| compound | symmetry | system | method | remark | surface energy γ [J/m²] |
|---|---|---|---|---|---|
| SiGe2N4 | P21/m | (010) surface, 7.6 Å film | optB86b-vdW | doubtful: it includes the strain energy of another functional's geometry | 2.48 |